1. Li3SmSb2 (space group #164), Li-on-Sm antisite defect (Li_Sm): r2SCAN with HSE06 band edges (remark: further charges may be stable; 4f levels left out) transition level above valence band (0/-1) 0.00 eV, transition level below conduction band (0/-1) 0.07 eV, transition level above valence band (-1/-2) 0.02 eV, transition level below conduction band (-1/-2) 0.06 eV
2. Cu2Ga2Se3S (space group #5), missing S atom (v_S): HSE06 transition level above valence band (-1/-2) 1.41 eV, transition level below conduction band (-1/-2) 0.13 eV
3. tetragonal perovskite BaTiO3, interstitial Cr (Cr_i): DD-RSH-CAM (remark: By its imaginary polar vibration the perfect crystal would distort at 0 K, and these numbers are for the undistorted form) transition level above valence band (+4/+3) 0.33 eV, transition level below conduction band (+4/+3) 4.01 eV, transition level above valence band (+3/+2) 1.91 eV, transition level below conduction band (+3/+2) 2.43 eV
4. Ba2BiInS5 (space group #36), Bi-on-In antisite defect (Bi_In): r2SCAN+rVV10 with HSE06 band edges (remark: further charges may be stable) transition level above valence band (+1/0) 0.31 eV, transition level below conduction band (+1/0) 1.96 eV